Simulation summary

We ran DFT (r2SCAN) on the (110) surface of BaMg2Ti2O7 [Imm2] (ending in half a plane of Ba over O, from the bulk band edges) and found that its valence band maximum below the vacuum level is 4.51 eV.
We ran r2SCAN+rVV10 on a (0 1 -1)-oriented triclinic C14H6K2O18Tb2 surface [P-1] (terminated by H (out of HO), with half a plane of H, K, O, O (out of HO) and H beneath, from the bulk band edges) (remark: 4f levels left out) and found that its valence band maximum below the vacuum level is 6.03 eV.
We ran hybrid DFT (HSE06) on a (1 1 -1)-oriented monoclinic C4H8K2N4NiO10 surface [P21/c] (terminated by O (out of CHON), with half a plane of C2O2, H2O2, KHO2N, C, CHN (out of CHON) and KHO beneath, from the bulk band edges) and found that its valence band maximum below the vacuum level is 5.95 eV.
We ran DFT (r2SCAN) on a (0 1 0)-oriented orthorhombic strontium zirconate surface [Cmcm] (Sr2O2-terminated, with O beneath, from the bulk band edges) and found that its valence band maximum below the vacuum level is 4.41 eV.
We ran DFT (r2SCAN) on a (1 0 1)-oriented tetragonal palladium(II) oxychloride surface [I41/amd] (Cl-terminated, with O beneath, from the bulk band edges) and found that its valence band maximum below the vacuum level is 6.19 eV.
We ran hybrid DFT (HSE06) on the (010) surface of La2ScCrS6 [P21/c] (ending in S over S and La, from the bulk band edges) and found that its valence band maximum below the vacuum level is 6.55 eV.
We ran DFT (r2SCAN) on the (110) surface of Rb2TeO3 [C2/m] (ending in O over Te, Rb and O, from the bulk band edges) and found that its valence band maximum below the vacuum level is 5.25 eV.
When a (1 0 1)-oriented orthorhombic tin telluride surface [Pnma] (Sn-terminated, with Sn beneath, from the bulk band edges) is calculated with r2SCAN+rVV10, the valence band maximum below the vacuum level is 4.41 eV.